First-principles data

WCo8 (space group I4/mmm, no. 139) was studied in DFT-r2SCAN, where its N(E_F) equals 0.99 per eV per atom.